Computed values

[DFT-r2SCAN] ScAlBi2O6 (space group Cm) (remark: doubtful: the cell and its end members may not have kept one structure): mixing energy relative to ScBiO3 and AlBiO3 in the C2/m structure = 21.50 meV per atom